First-principles data

Within r2SCAN ΔSCF, Au on Si's site next to a vacancy of Si in diamond cubic Si (Fd-3m) (charge -1, atom: Au with 6 Si at 2.65 to 2.66 Å, part of the defect) (remark: such values missed their lab check, which had only other elements; the reference defect: the ground state's spin is unsure; one k-point can split like atoms by about 0.3 eV; the frozen core may make Au's shifts too large) is found to have an initial-state part of the Au 4f shift (relative to Au on Si's site at charge -1) of 0.63 eV.